Crystal	System	Theory	Remark	Ni 2p3/2 CLS relative to the substrate component [eV]
clean NiSi(010) (Pnma setting, b the shortest axis)	surface Ni atom (bonded to 4 Si, and to Cl of the adsorbate; 0.1 Å above the adsorbate-free surface's top heavy atom; one of 2 alike) beside intact adsorbed SiHCl3, coverage 0.89 per nm²	PBEsol ΔSCF on r²SCAN+rVV10 geometries	its lab check passed, but had no case like this; the thin slab distorts; the surface is metastable, as it has a lower form; at best metastable, as a reacted form is lower	-0.82